First-principles data

Y3LuNi4Sb4 (P-43m, cubic) by LDA (remark: doubtful: the gap is so narrow that the bands may be inverted) -> harmonic mean of the directional hole effective masses 0.260 mₑ